Relaxed structures from a DFT study of an N vacancy near the interface of pseudomorphic Al0.5Ga0.5N on GaN(0001)

They can include metastable forms and reference structures, such as a clean host or a free molecule. Learned potentials proposed many of the starting structures, and made any amorphous part.

A periodic cell (Al40Ga120N159, charge -3), relaxed in r2SCAN:
319
Lattice="12.7344 0 0 0 11.0283 0 0 0 25.6158" pbc="T T T"
N 0.017 1.846 0.724
N 3.187 1.849 0.668
N 9.565 1.845 0.674
N 6.386 1.855 0.711
N 1.6 4.604 0.678
N 4.786 4.607 0.72
N 7.97 4.603 0.673
N 11.157 4.603 0.724
N 0.011 7.36 0.678
N 3.196 7.362 0.716
N 6.376 7.353 0.665
N 9.565 7.36 0.72
N 1.607 10.118 0.717
N 4.79 10.119 0.666
N 7.981 10.121 0.71
N 11.16 10.116 0.676
Ga 4.782 0.936 1.321
Ga 7.978 0.932 1.347
Ga 11.153 0.923 1.346
Ga 3.188 3.683 1.345
Ga 9.557 3.681 1.343
Ga 7.965 6.439 1.341
Ga 3.203 9.202 1.347
Ga 6.384 9.191 1.32
Ga 1.612 0.925 1.361
Ga 0.019 3.686 1.361
Ga 6.382 3.694 1.353
Ga 1.6 6.441 1.351
Ga 4.788 6.448 1.357
Ga 11.162 6.444 1.358
Ga 0.014 9.196 1.351
Ga 9.575 9.201 1.352
N 1.615 0.918 3.308
N 7.979 0.934 3.293
N 11.163 0.926 3.298
N 4.792 0.957 3.26
N 0.02 3.68 3.31
N 3.196 3.69 3.297
N 6.379 3.703 3.3
N 9.563 3.684 3.295
N 1.612 6.449 3.304
N 7.972 6.443 3.292
N 11.161 6.44 3.305
N 4.784 6.453 3.304
N 0.032 9.2 3.305
N 3.217 9.208 3.285
N 6.407 9.19 3.259
N 9.582 9.2 3.297
Ga 3.199 1.85 3.943
Ga 9.571 1.846 3.943
Ga 6.385 1.86 3.928
Ga 7.974 4.609 3.944
Ga 11.159 4.599 3.945
Ga 6.378 7.364 3.94
Ga 9.565 7.361 3.941
Ga 4.823 10.139 3.876
Ga 7.984 10.12 3.927
Ga 11.173 10.116 3.948
Ga 0.027 1.837 3.955
Ga 1.608 4.611 3.952
Ga 4.782 4.619 3.952
Ga 0.017 7.361 3.952
Ga 3.199 7.388 3.97
Ga 1.637 10.107 3.974
N 4.9 10.188 5.771
N 0.033 1.826 5.91
N 3.192 1.848 5.892
N 9.575 1.846 5.894
N 6.401 1.885 5.877
N 1.602 4.609 5.899
N 4.773 4.629 5.91
N 7.972 4.614 5.895
N 11.158 4.592 5.899
N 0.004 7.354 5.898
N 3.188 7.417 5.924
N 6.367 7.363 5.891
N 9.559 7.359 5.894
N 1.662 10.085 5.929
N 8.007 10.127 5.876
N 11.179 10.111 5.896
Ga 7.974 0.934 6.523
Ga 11.164 0.918 6.538
Ga 4.812 0.954 6.497
Ga 0.019 3.668 6.543
Ga 3.187 3.682 6.54
Ga 6.369 3.711 6.537
Ga 9.558 3.683 6.534
Ga 11.149 6.433 6.537
Ga 1.607 6.456 6.547
Ga 7.957 6.451 6.534
Ga 0.043 9.191 6.548
Ga 6.406 9.213 6.499
Ga 9.58 9.198 6.534
Ga 1.625 0.881 6.573
Ga 4.749 6.48 6.57
Ga 3.369 9.291 6.657
N 4.797 0.964 8.45
N 1.625 0.774 8.533
N 7.956 0.935 8.481
N 11.138 0.905 8.493
N 12.728 3.614 8.501
N 3.165 3.658 8.495
N 6.337 3.721 8.495
N 9.533 3.672 8.489
N 1.521 6.377 8.488
N 7.919 6.442 8.489
N 11.101 6.402 8.494
N 4.654 6.528 8.53
N 6.39 9.198 8.453
N 9.535 9.188 8.491
N 12.676 9.157 8.49
Ga 4.657 10.064 8.854
Ga 0.031 1.757 9.128
Ga 3.18 1.798 9.111
Ga 9.552 1.835 9.118
Ga 6.357 1.861 9.111
Ga 1.573 4.567 9.126
Ga 4.721 4.649 9.122
Ga 7.942 4.607 9.12
Ga 11.137 4.563 9.122
Ga 9.518 7.348 9.118
Ga 12.691 7.326 9.12
Ga 6.311 7.375 9.108
Ga 7.94 10.119 9.112
Ga 11.13 10.098 9.125
Ga 2.959 7.533 9.196
Ga 1.661 9.828 9.209
N 4.716 10.08 10.958
N 3.166 1.828 11.077
N 6.346 1.828 11.075
N 9.538 1.831 11.08
N 12.715 1.821 11.092
N 1.571 4.577 11.09
N 4.753 4.586 11.086
N 7.943 4.591 11.081
N 11.122 4.58 11.088
N 6.344 7.347 11.074
N 9.524 7.343 11.085
N 12.707 7.337 11.091
N 7.928 10.105 11.077
N 11.115 10.098 11.089
N 3.152 7.313 11.172
N 1.54 10.104 11.182
Ga 1.576 0.91 11.715
Ga 4.749 0.873 11.662
Ga 7.94 0.913 11.697
Ga 11.124 0.905 11.718
Ga 3.166 3.66 11.713
Ga 6.346 3.667 11.696
Ga 9.529 3.666 11.715
Ga 12.717 3.659 11.706
Ga 1.557 6.409 11.739
Ga 4.756 6.423 11.71
Ga 7.928 6.431 11.71
Ga 11.117 6.422 11.707
Ga 3.159 9.177 11.707
Ga 6.306 9.196 11.662
Ga 9.519 9.184 11.702
Ga 12.695 9.172 11.742
N 1.609 0.938 13.683
N 4.729 0.884 13.664
N 7.977 0.931 13.66
N 11.095 0.893 13.696
N 3.139 3.65 13.693
N 0.014 3.685 13.67
N 6.384 3.685 13.661
N 9.503 3.65 13.692
N 1.534 6.401 13.714
N 4.798 6.439 13.678
N 7.91 6.409 13.688
N 11.154 6.442 13.671
N 3.204 9.202 13.681
N 6.311 9.169 13.664
N 9.562 9.202 13.666
N 12.675 9.157 13.717
Al 3.176 1.828 14.256
Ga 6.348 1.827 14.257
Al 9.535 1.831 14.261
Ga 12.721 1.831 14.279
Al 1.577 4.582 14.268
Ga 4.764 4.587 14.273
Al 7.942 4.589 14.257
Ga 11.128 4.587 14.275
Ga 3.171 7.344 14.266
Ga 9.533 7.346 14.272
Al 12.713 7.34 14.276
Al 6.351 7.352 14.254
Ga 1.577 10.103 14.267
Al 4.76 10.103 14.258
Ga 7.934 10.102 14.259
Al 11.121 10.101 14.269
N 3.145 1.813 16.16
N 9.506 1.815 16.161
N 0.017 1.851 16.245
N 6.386 1.851 16.231
N 1.548 4.566 16.168
N 4.796 4.607 16.241
N 7.914 4.572 16.159
N 11.161 4.607 16.242
N 6.324 7.333 16.158
N 12.687 7.325 16.174
N 3.202 7.363 16.239
N 9.569 7.365 16.24
N 1.609 10.121 16.24
N 4.734 10.087 16.161
N 7.976 10.122 16.232
N 11.094 10.086 16.168
Al 1.588 0.916 16.792
Ga 4.76 0.91 16.797
Al 7.952 0.917 16.79
Ga 11.123 0.911 16.801
Ga 3.168 3.664 16.799
Al 6.362 3.673 16.791
Ga 9.531 3.667 16.798
Al 12.728 3.673 16.799
Ga 1.575 6.422 16.799
Al 4.77 6.433 16.79
Ga 7.939 6.426 16.796
Al 11.134 6.43 16.8
Al 3.178 9.188 16.79
Ga 6.349 9.183 16.797
Al 9.541 9.189 16.794
Ga 12.716 9.182 16.798
N 1.623 0.939 18.69
N 7.99 0.938 18.688
N 0.03 3.696 18.695
N 6.399 3.694 18.689
N 4.807 6.453 18.689
N 11.171 6.451 18.695
N 3.215 9.21 18.689
N 9.58 9.209 18.691
N 4.739 0.899 18.762
N 11.105 0.899 18.765
N 3.147 3.656 18.763
N 9.513 3.656 18.762
N 1.555 6.412 18.764
N 7.921 6.413 18.761
N 6.33 9.17 18.762
N 12.697 9.17 18.764
Ga 0.004 1.841 19.328
Al 3.175 1.834 19.327
Ga 6.371 1.841 19.326
Al 9.541 1.834 19.327
Al 1.583 4.591 19.328
Ga 4.779 4.599 19.325
Al 7.95 4.591 19.326
Ga 11.145 4.598 19.33
Al 6.358 7.348 19.326
Al 12.725 7.348 19.327
Ga 3.187 7.356 19.325
Ga 9.553 7.356 19.328
Ga 1.596 10.113 19.326
Al 4.766 10.105 19.325
Ga 7.962 10.113 19.327
Al 11.133 10.105 19.327
N 3.148 1.819 21.218
N 9.516 1.82 21.218
N 1.556 4.576 21.219
N 7.924 4.576 21.217
N 6.332 7.333 21.217
N 12.699 7.333 21.219
N 4.74 10.091 21.217
N 11.108 10.091 21.218
N 0.032 1.858 21.29
N 6.4 1.859 21.289
N 4.808 4.615 21.287
N 11.175 4.615 21.292
N 3.216 7.372 21.288
N 9.584 7.372 21.29
N 1.624 10.129 21.288
N 7.992 10.13 21.29
Al 1.598 0.924 21.86
Ga 4.767 0.917 21.858
Al 7.966 0.925 21.859
Ga 11.135 0.915 21.861
Al 0.007 3.681 21.863
Ga 3.175 3.674 21.859
Al 6.373 3.683 21.859
Ga 9.543 3.673 21.861
Ga 1.583 6.43 21.86
Al 4.781 6.438 21.858
Ga 7.951 6.43 21.859
Al 11.149 6.438 21.863
Al 3.19 9.195 21.859
Ga 6.359 9.187 21.858
Al 9.559 9.195 21.861
Ga 12.727 9.187 21.86
N 1.634 0.945 23.75
N 8.005 0.947 23.749
N 6.41 3.706 23.749
N 4.818 6.459 23.748
N 3.227 9.217 23.749
N 4.747 0.906 23.814
N 11.116 0.903 23.817
N 0.044 3.702 23.754
N 3.154 3.663 23.814
N 9.523 3.661 23.817
N 1.563 6.418 23.816
N 7.932 6.418 23.814
N 11.187 6.459 23.754
N 6.341 9.175 23.813
N 9.598 9.216 23.751
N 12.707 9.174 23.815
Ga 0.014 1.846 24.395
Al 3.185 1.844 24.394
Al 9.557 1.842 24.398
Ga 6.382 1.85 24.385
Al 1.595 4.6 24.401
Ga 4.787 4.605 24.391
Al 7.963 4.599 24.397
Ga 11.156 4.603 24.394
Al 0.005 7.356 24.401
Ga 3.196 7.36 24.389
Al 6.371 7.353 24.392
Ga 9.564 7.36 24.391
Ga 1.605 10.118 24.39
Al 4.78 10.114 24.392
Ga 7.976 10.119 24.384
Al 11.15 10.112 24.4

A periodic cell (Al40Ga120N159, charge -2, net moment 1 μB), relaxed in r2SCAN:
319
Lattice="12.7344 0 0 0 11.0283 0 0 0 25.6158" pbc="T T T"
N 0.003 1.818 0.725
N 3.181 1.815 0.677
N 6.368 1.819 0.724
N 9.549 1.822 0.679
N 1.588 4.571 0.665
N 4.779 4.573 0.71
N 7.957 4.58 0.675
N 11.144 4.582 0.722
N 3.185 7.333 0.714
N 6.371 7.341 0.668
N 9.553 7.341 0.724
N 12.727 7.342 0.669
N 1.594 10.093 0.718
N 4.774 10.092 0.672
N 7.961 10.095 0.726
N 11.142 10.093 0.68
Ga 4.769 0.894 1.349
Ga 11.137 0.898 1.349
Ga 3.178 3.653 1.334
Ga 9.545 3.658 1.344
Ga 1.577 6.408 1.319
Ga 4.79 6.415 1.331
Ga 7.954 6.417 1.342
Ga 3.189 9.176 1.347
Ga 6.359 9.174 1.348
Ga 12.733 9.174 1.35
Ga 1.598 0.899 1.364
Ga 7.965 0.905 1.36
Ga 0.004 3.659 1.352
Ga 6.374 3.66 1.351
Ga 11.148 6.423 1.354
Ga 9.556 9.18 1.363
N 1.597 0.883 3.314
N 4.771 0.884 3.303
N 7.962 0.897 3.308
N 11.14 0.894 3.301
N 3.182 3.649 3.284
N 6.374 3.648 3.297
N 12.731 3.647 3.297
N 9.549 3.656 3.297
N 1.568 6.396 3.258
N 4.8 6.398 3.266
N 7.959 6.415 3.294
N 11.143 6.417 3.302
N 0.008 9.175 3.304
N 3.187 9.155 3.287
N 6.358 9.174 3.301
N 9.553 9.177 3.313
Ga 0.003 1.808 3.945
Ga 3.185 1.814 3.946
Ga 6.364 1.809 3.943
Ga 9.552 1.819 3.949
Ga 1.589 4.567 3.929
Ga 4.778 4.567 3.926
Ga 7.958 4.577 3.943
Ga 11.143 4.576 3.94
Ga 0.002 7.337 3.94
Ga 3.183 7.295 3.871
Ga 6.367 7.337 3.94
Ga 9.55 7.335 3.944
Ga 1.616 10.069 3.977
Ga 4.756 10.072 3.975
Ga 7.951 10.086 3.958
Ga 11.152 10.087 3.961
N 3.181 7.201 5.767
N 0.004 1.803 5.894
N 3.183 1.817 5.891
N 6.363 1.805 5.893
N 9.551 1.823 5.902
N 1.579 4.545 5.875
N 4.786 4.546 5.874
N 7.957 4.583 5.895
N 11.143 4.582 5.894
N 0 7.344 5.889
N 6.365 7.344 5.89
N 9.55 7.341 5.896
N 1.648 10.054 5.937
N 4.726 10.059 5.929
N 7.944 10.086 5.914
N 11.159 10.086 5.916
Ga 1.605 0.88 6.547
Ga 4.762 0.883 6.543
Ga 7.955 0.901 6.541
Ga 11.146 0.901 6.542
Ga 6.369 3.646 6.533
Ga 12.73 3.645 6.534
Ga 3.183 3.654 6.523
Ga 9.55 3.668 6.535
Ga 1.582 6.386 6.495
Ga 4.782 6.386 6.497
Ga 7.953 6.429 6.534
Ga 11.147 6.428 6.534
Ga 9.551 9.18 6.547
Ga 0.042 9.181 6.575
Ga 6.326 9.182 6.573
Ga 3.193 8.966 6.654
N 1.564 6.411 8.449
N 7.957 0.927 8.497
N 11.14 0.927 8.495
N 1.58 0.988 8.489
N 4.783 0.991 8.483
N 3.182 3.704 8.476
N 6.377 3.69 8.489
N 9.549 3.691 8.491
N 12.72 3.688 8.49
N 4.796 6.41 8.454
N 7.952 6.465 8.489
N 11.146 6.465 8.492
N 0.117 9.242 8.529
N 6.245 9.242 8.528
N 9.548 9.215 8.504
Ga 3.176 7.479 8.841
Ga 9.55 1.845 9.122
Ga 3.182 1.878 9.117
Ga 6.37 1.855 9.126
Ga 12.725 1.853 9.127
Ga 1.59 4.609 9.11
Ga 4.773 4.608 9.113
Ga 7.956 4.622 9.114
Ga 11.142 4.62 9.117
Ga 0.029 7.39 9.109
Ga 6.336 7.389 9.107
Ga 9.548 7.374 9.123
Ga 7.904 10.116 9.126
Ga 11.192 10.116 9.124
Ga 1.844 10.194 9.209
Ga 4.514 10.2 9.193
N 3.179 7.424 10.955
N 3.183 1.871 11.087
N 6.365 1.867 11.093
N 9.55 1.859 11.083
N 12.726 1.868 11.094
N 1.594 4.626 11.072
N 4.768 4.623 11.078
N 7.96 4.62 11.077
N 11.136 4.618 11.082
N 6.368 7.379 11.072
N 9.546 7.371 11.087
N 12.732 7.38 11.073
N 7.954 10.129 11.089
N 11.14 10.132 11.084
N 1.563 10.153 11.181
N 4.795 10.152 11.163
Ga 4.746 6.485 11.647
Ga 7.955 0.941 11.708
Ga 11.14 0.938 11.718
Ga 1.587 0.961 11.732
Ga 4.772 0.957 11.738
Ga 0.001 3.71 11.702
Ga 3.179 3.705 11.712
Ga 6.364 3.709 11.702
Ga 9.546 3.696 11.712
Ga 1.615 6.483 11.658
Ga 7.949 6.456 11.709
Ga 11.147 6.458 11.699
Ga 3.181 9.223 11.704
Ga 6.366 9.212 11.72
Ga 9.549 9.214 11.699
Ga 12.724 9.212 11.724
N 4.797 6.479 13.632
N 4.742 0.933 13.711
N 11.11 0.92 13.695
N 1.623 0.971 13.691
N 7.988 0.957 13.67
N 0.03 3.719 13.664
N 3.151 3.683 13.689
N 6.397 3.719 13.664
N 9.517 3.676 13.688
N 1.567 6.441 13.658
N 7.925 6.433 13.687
N 11.173 6.47 13.663
N 3.213 9.223 13.677
N 6.341 9.188 13.702
N 9.58 9.228 13.665
N 12.693 9.187 13.705
Al 1.592 4.625 14.249
Al 3.183 1.867 14.275
Ga 6.368 1.863 14.278
Al 9.549 1.856 14.263
Ga 12.731 1.864 14.279
Ga 4.774 4.627 14.258
Al 7.958 4.615 14.259
Ga 11.141 4.616 14.27
Al 0.003 7.368 14.253
Ga 3.183 7.372 14.268
Al 6.36 7.368 14.252
Ga 9.55 7.372 14.268
Ga 1.589 10.129 14.265
Al 4.775 10.128 14.255
Ga 7.959 10.126 14.275
Al 11.139 10.126 14.266
N 3.149 1.838 16.173
N 9.516 1.833 16.163
N 0.025 1.871 16.244
N 6.398 1.871 16.243
N 1.556 4.593 16.154
N 4.804 4.63 16.23
N 7.925 4.589 16.16
N 11.17 4.626 16.237
N 6.329 7.343 16.156
N 12.702 7.342 16.157
N 3.212 7.38 16.237
N 9.579 7.383 16.236
N 1.619 10.141 16.238
N 4.741 10.105 16.161
N 7.988 10.14 16.242
N 11.106 10.104 16.166
Al 1.593 0.934 16.794
Ga 4.767 0.928 16.798
Al 7.962 0.934 16.797
Ga 11.132 0.928 16.801
Al 0.003 3.694 16.794
Ga 3.174 3.691 16.797
Al 6.369 3.694 16.793
Ga 9.541 3.685 16.799
Ga 1.583 6.442 16.798
Al 4.777 6.448 16.794
Ga 7.948 6.442 16.795
Al 11.146 6.448 16.792
Al 3.186 9.206 16.789
Ga 6.356 9.197 16.794
Al 9.553 9.204 16.796
Ga 12.726 9.197 16.794
N 1.625 0.946 18.692
N 7.993 0.946 18.694
N 0.035 3.705 18.691
N 6.401 3.704 18.691
N 4.809 6.46 18.691
N 11.177 6.46 18.69
N 3.218 9.217 18.689
N 9.585 9.216 18.693
N 4.743 0.907 18.763
N 11.109 0.907 18.765
N 3.15 3.666 18.761
N 9.517 3.663 18.763
N 1.558 6.421 18.762
N 7.926 6.421 18.76
N 6.334 9.177 18.76
N 12.701 9.177 18.76
Ga 0.006 1.849 19.328
Al 3.178 1.841 19.325
Ga 6.374 1.849 19.327
Al 9.545 1.841 19.33
Al 1.586 4.599 19.328
Ga 4.782 4.606 19.328
Al 7.953 4.598 19.327
Ga 11.149 4.606 19.327
Ga 3.19 7.363 19.326
Al 6.362 7.355 19.327
Ga 9.557 7.362 19.327
Al 12.728 7.355 19.327
Ga 1.598 10.119 19.325
Al 4.77 10.112 19.325
Ga 7.965 10.119 19.328
Al 11.137 10.112 19.328
N 3.147 1.816 21.217
N 9.514 1.817 21.222
N 1.554 4.573 21.22
N 7.923 4.574 21.219
N 6.331 7.331 21.219
N 12.697 7.331 21.219
N 4.739 10.088 21.218
N 11.105 10.088 21.22
N 0.03 1.855 21.29
N 6.399 1.855 21.29
N 4.807 4.612 21.29
N 11.173 4.612 21.29
N 3.214 7.369 21.289
N 9.582 7.37 21.29
N 1.622 10.126 21.288
N 7.99 10.127 21.29
Al 1.596 0.92 21.86
Ga 4.765 0.912 21.859
Al 7.963 0.919 21.863
Ga 11.133 0.912 21.863
Al 0.003 3.676 21.861
Ga 3.174 3.667 21.859
Al 6.372 3.676 21.861
Ga 9.541 3.669 21.862
Ga 1.581 6.427 21.859
Al 4.78 6.434 21.86
Ga 7.95 6.426 21.86
Al 11.146 6.434 21.861
Al 3.187 9.191 21.86
Ga 6.358 9.184 21.859
Al 9.555 9.191 21.863
Ga 12.724 9.184 21.86
N 1.628 0.931 23.752
N 4.741 0.89 23.815
N 7.996 0.931 23.755
N 11.107 0.89 23.819
N 3.149 3.644 23.813
N 9.516 3.647 23.818
N 0.034 3.686 23.752
N 6.406 3.687 23.752
N 1.555 6.404 23.814
N 4.813 6.446 23.751
N 7.926 6.405 23.815
N 11.177 6.446 23.752
N 3.22 9.204 23.751
N 6.333 9.164 23.814
N 9.587 9.204 23.755
N 12.699 9.164 23.814
Ga 0.006 1.83 24.394
Al 3.18 1.824 24.399
Ga 6.372 1.83 24.393
Al 9.547 1.827 24.401
Al 1.587 4.58 24.391
Ga 4.781 4.586 24.384
Al 7.956 4.584 24.398
Ga 11.147 4.59 24.392
Ga 3.189 7.346 24.386
Al 6.366 7.343 24.394
Ga 9.556 7.348 24.393
Al 12.728 7.344 24.394
Ga 1.596 10.104 24.39
Al 4.773 10.098 24.396
Ga 7.964 10.103 24.395
Al 11.139 10.098 24.402

A periodic cell (Al40Ga120N159, charge -1), relaxed in r2SCAN:
319
Lattice="12.7344 0 0 0 11.0283 0 0 0 25.6158" pbc="T T T"
N 0.018 1.847 0.73
N 9.567 1.847 0.679
N 3.188 1.851 0.674
N 6.387 1.856 0.716
N 1.601 4.607 0.686
N 4.786 4.609 0.726
N 7.971 4.604 0.679
N 11.159 4.604 0.729
N 0.013 7.361 0.687
N 3.197 7.364 0.722
N 6.376 7.353 0.673
N 9.566 7.361 0.725
N 1.608 10.12 0.722
N 4.791 10.121 0.673
N 7.983 10.122 0.715
N 11.162 10.117 0.683
Ga 4.784 0.938 1.321
Ga 7.979 0.934 1.346
Ga 11.154 0.925 1.346
Ga 3.19 3.685 1.347
Ga 9.558 3.682 1.343
Ga 7.966 6.44 1.341
Ga 3.204 9.204 1.348
Ga 6.385 9.193 1.32
Ga 1.612 0.927 1.361
Ga 0.02 3.687 1.361
Ga 6.383 3.695 1.353
Ga 1.604 6.444 1.355
Ga 4.788 6.45 1.361
Ga 11.162 6.445 1.358
Ga 0.016 9.198 1.353
Ga 9.575 9.203 1.351
N 1.615 0.919 3.313
N 7.98 0.936 3.295
N 11.164 0.929 3.301
N 4.793 0.96 3.264
N 0.021 3.683 3.313
N 3.196 3.692 3.301
N 6.38 3.705 3.303
N 9.564 3.686 3.299
N 7.973 6.445 3.296
N 11.162 6.442 3.308
N 1.616 6.453 3.313
N 4.781 6.457 3.313
N 0.034 9.202 3.309
N 3.219 9.212 3.291
N 6.408 9.192 3.263
N 9.583 9.201 3.299
Ga 9.572 1.848 3.941
Ga 3.2 1.851 3.942
Ga 6.386 1.862 3.927
Ga 7.975 4.611 3.943
Ga 11.16 4.601 3.944
Ga 6.379 7.366 3.939
Ga 9.566 7.363 3.939
Ga 4.826 10.142 3.876
Ga 7.986 10.122 3.925
Ga 11.174 10.118 3.946
Ga 0.027 1.839 3.954
Ga 1.609 4.613 3.951
Ga 4.783 4.62 3.952
Ga 0.018 7.363 3.952
Ga 3.201 7.396 3.978
Ga 1.639 10.109 3.974
N 4.905 10.19 5.773
N 0.035 1.827 5.911
N 3.194 1.849 5.893
N 9.577 1.848 5.893
N 6.404 1.888 5.877
N 1.603 4.612 5.9
N 4.774 4.633 5.91
N 7.974 4.615 5.895
N 11.159 4.592 5.899
N 0.005 7.354 5.898
N 3.191 7.432 5.94
N 6.369 7.364 5.89
N 9.561 7.36 5.894
N 1.665 10.086 5.935
N 8.011 10.129 5.874
N 11.18 10.114 5.894
Ga 7.976 0.936 6.52
Ga 11.165 0.919 6.536
Ga 4.814 0.959 6.496
Ga 0.019 3.67 6.541
Ga 3.188 3.685 6.539
Ga 6.371 3.714 6.535
Ga 9.559 3.684 6.532
Ga 11.15 6.433 6.535
Ga 1.607 6.458 6.549
Ga 7.959 6.451 6.532
Ga 0.04 9.19 6.545
Ga 6.414 9.213 6.494
Ga 9.582 9.2 6.532
Ga 1.627 0.884 6.573
Ga 4.752 6.483 6.571
Ga 3.374 9.31 6.656
N 4.799 0.967 8.447
N 6.399 9.193 8.447
N 1.624 0.77 8.53
N 7.956 0.935 8.478
N 11.137 0.904 8.49
N 12.726 3.611 8.498
N 3.164 3.656 8.492
N 6.337 3.721 8.492
N 9.532 3.671 8.486
N 1.516 6.37 8.487
N 7.919 6.44 8.486
N 11.098 6.399 8.491
N 4.653 6.527 8.528
N 9.534 9.187 8.487
N 12.664 9.151 8.484
Ga 4.679 10.068 8.842
Ga 0.029 1.755 9.126
Ga 3.179 1.797 9.109
Ga 9.551 1.835 9.116
Ga 6.36 1.863 9.109
Ga 1.571 4.562 9.125
Ga 4.721 4.647 9.121
Ga 7.942 4.607 9.118
Ga 11.136 4.561 9.12
Ga 9.517 7.348 9.116
Ga 12.688 7.321 9.119
Ga 6.311 7.372 9.106
Ga 7.942 10.119 9.11
Ga 11.124 10.097 9.123
Ga 2.953 7.519 9.202
Ga 1.641 9.82 9.197
N 4.711 10.077 10.941
N 3.164 1.827 11.07
N 6.347 1.826 11.071
N 9.538 1.829 11.075
N 12.714 1.818 11.087
N 1.57 4.574 11.086
N 4.753 4.583 11.081
N 7.942 4.589 11.077
N 11.122 4.578 11.083
N 6.342 7.343 11.068
N 9.523 7.341 11.08
N 12.706 7.334 11.086
N 7.927 10.103 11.072
N 11.114 10.096 11.084
N 3.15 7.31 11.168
N 1.543 10.099 11.162
Ga 1.575 0.906 11.71
Ga 4.747 0.872 11.655
Ga 7.94 0.912 11.695
Ga 11.123 0.903 11.717
Ga 3.166 3.659 11.712
Ga 6.345 3.665 11.695
Ga 9.528 3.665 11.713
Ga 12.715 3.656 11.705
Ga 1.554 6.406 11.74
Ga 4.754 6.419 11.709
Ga 7.928 6.429 11.709
Ga 11.116 6.419 11.706
Ga 3.158 9.174 11.704
Ga 6.305 9.192 11.655
Ga 9.518 9.182 11.701
Ga 12.696 9.169 11.738
N 1.607 0.935 13.674
N 4.729 0.882 13.652
N 7.975 0.93 13.654
N 11.094 0.891 13.689
N 3.138 3.648 13.686
N 9.502 3.649 13.685
N 0.012 3.682 13.665
N 6.382 3.684 13.655
N 1.532 6.399 13.709
N 4.796 6.438 13.673
N 7.909 6.408 13.681
N 11.151 6.44 13.665
N 3.203 9.202 13.672
N 6.308 9.169 13.652
N 9.559 9.2 13.661
N 12.675 9.156 13.708
Al 3.175 1.825 14.252
Ga 6.346 1.825 14.255
Al 9.534 1.829 14.26
Ga 12.72 1.829 14.277
Al 1.576 4.58 14.268
Ga 4.762 4.586 14.273
Al 7.941 4.588 14.256
Ga 11.127 4.585 14.275
Ga 3.169 7.342 14.265
Ga 9.531 7.345 14.272
Al 12.711 7.339 14.275
Al 6.349 7.351 14.251
Ga 1.576 10.101 14.267
Al 4.759 10.102 14.256
Ga 7.932 10.1 14.257
Al 11.12 10.1 14.267
N 0.017 1.849 16.241
N 3.145 1.811 16.155
N 6.384 1.849 16.225
N 9.505 1.814 16.159
N 1.548 4.565 16.166
N 4.795 4.606 16.236
N 7.914 4.572 16.157
N 11.16 4.606 16.238
N 6.324 7.333 16.154
N 12.687 7.325 16.171
N 3.201 7.363 16.235
N 9.568 7.364 16.236
N 1.609 10.12 16.236
N 4.734 10.086 16.157
N 7.974 10.121 16.226
N 11.094 10.086 16.165
Al 1.588 0.915 16.792
Ga 4.759 0.909 16.798
Al 7.95 0.916 16.789
Ga 11.123 0.91 16.802
Ga 3.168 3.663 16.799
Al 6.361 3.672 16.792
Ga 9.53 3.667 16.799
Al 12.727 3.672 16.8
Ga 1.574 6.421 16.8
Al 4.77 6.432 16.79
Ga 7.938 6.425 16.797
Al 11.133 6.429 16.801
Al 3.177 9.187 16.791
Ga 6.348 9.183 16.799
Al 9.54 9.188 16.795
Ga 12.715 9.181 16.8
N 1.623 0.938 18.691
N 7.988 0.937 18.688
N 0.029 3.695 18.695
N 6.398 3.693 18.689
N 4.806 6.452 18.689
N 11.17 6.451 18.696
N 3.214 9.209 18.689
N 9.579 9.209 18.692
N 4.739 0.899 18.761
N 11.104 0.899 18.764
N 3.147 3.655 18.762
N 9.513 3.656 18.762
N 1.554 6.412 18.763
N 7.92 6.412 18.76
N 6.33 9.17 18.761
N 12.696 9.17 18.763
Ga 0.003 1.84 19.331
Al 3.175 1.834 19.329
Ga 6.37 1.841 19.329
Al 9.541 1.834 19.328
Al 1.583 4.591 19.33
Ga 4.779 4.598 19.327
Al 7.95 4.591 19.328
Ga 11.145 4.597 19.333
Al 6.358 7.348 19.328
Al 12.725 7.348 19.329
Ga 3.187 7.355 19.327
Ga 9.552 7.355 19.331
Ga 1.595 10.112 19.328
Al 4.766 10.105 19.328
Ga 7.961 10.113 19.33
Al 11.133 10.105 19.329
N 3.149 1.82 21.222
N 9.517 1.82 21.221
N 1.557 4.577 21.223
N 7.925 4.577 21.221
N 6.333 7.333 21.221
N 12.7 7.333 21.223
N 4.741 10.091 21.221
N 11.108 10.091 21.222
N 0.032 1.858 21.293
N 6.4 1.859 21.291
N 4.808 4.616 21.29
N 11.175 4.615 21.295
N 3.215 7.372 21.291
N 9.583 7.372 21.293
N 1.624 10.129 21.291
N 7.992 10.13 21.292
Al 1.598 0.924 21.863
Ga 4.768 0.917 21.861
Al 7.966 0.925 21.862
Ga 11.136 0.916 21.863
Al 0.007 3.681 21.866
Ga 3.176 3.675 21.862
Al 6.373 3.683 21.862
Ga 9.543 3.673 21.863
Ga 1.584 6.43 21.863
Al 4.781 6.438 21.861
Ga 7.952 6.43 21.861
Al 11.149 6.438 21.866
Al 3.189 9.195 21.862
Ga 6.36 9.187 21.86
Al 9.558 9.195 21.863
Ga 12.727 9.187 21.863
N 1.634 0.946 23.756
N 4.748 0.908 23.819
N 8.005 0.948 23.754
N 11.117 0.904 23.822
N 0.044 3.703 23.761
N 3.155 3.665 23.82
N 6.41 3.707 23.755
N 9.524 3.662 23.821
N 1.564 6.419 23.822
N 7.933 6.419 23.819
N 4.817 6.46 23.754
N 11.188 6.46 23.76
N 3.227 9.217 23.755
N 6.341 9.176 23.818
N 9.598 9.216 23.757
N 12.708 9.175 23.821
Ga 0.014 1.847 24.396
Al 3.185 1.845 24.397
Al 9.558 1.843 24.4
Ga 6.382 1.851 24.386
Al 1.596 4.601 24.405
Ga 4.787 4.606 24.393
Al 7.964 4.6 24.399
Ga 11.156 4.604 24.396
Al 0.006 7.357 24.405
Ga 3.196 7.361 24.391
Al 6.371 7.354 24.395
Ga 9.564 7.361 24.392
Ga 1.605 10.119 24.391
Al 4.781 10.115 24.395
Ga 7.976 10.12 24.385
Al 11.151 10.113 24.402
